Simulation summary

rhombohedral Al2In2P3As (R3m, No. 160), -2.4% (0001) biaxial strain by SevenNet-0 (machine-learned potential) -> strain energy per atom 10.88 meV atom⁻¹, mean biaxial stress (tension positive) -3.060 GPa